Simulation summary

Crystal & Functional & Remark & Interfacial spacing d [angstrom] \\
\hline
osmium(0001)/Ti-terminated lead titanate (100) & r2SCAN+rVV10 & - & 2.10 \\
Pd(111) on ZrO2(101) (tetragonal zirconia structure) & r2SCAN+rVV10 & - & 2.00 \\
barium(110)/yttrium orthosilicate (001) & r2SCAN+rVV10 & - & 2.26 \\
zinc(0001)/layered boron nitride-type boron nitride (0001) & r2SCAN+rVV10 & - & 3.52 \\
palladium(001)/Ta-terminated ditantalum nitride (10$\bar{1}$1) & r2SCAN+rVV10 & - & 1.34 \\
nickel(111)/C-terminated molybdenum monocarbide (0001) & r2SCAN+rVV10 & - & 1.38 \\
titanium aluminide (101)/ruthenium dioxide (100) & r2SCAN+rVV10 & the interface didn't stay intact & -0.21 \\
copper(111)/tin dioxide (100) & r2SCAN+rVV10 & - & 1.63 \\
copper(111)/zinc fluoride (110) & r2SCAN+rVV10 & - & 1.89 \\
osmium(0001)/tantalum(V) nitride (110) & r2SCAN+rVV10 & - & 1.51 \\
cobalt(0001)/dititanium nitride (110) & r2SCAN+rVV10 & - & 1.60 \\
ruthenium(0001)/TiO2-terminated barium titanate (001) & r2SCAN+rVV10 & - & 2.02 \\